Calculated properties

DFT-r2SCAN predicts that KTlPtF6 (P-31c) has a Vzz(F) of 21.1 ×10²¹ V/m² and a quadrupole asymmetry parameter for fluorine of 0.05.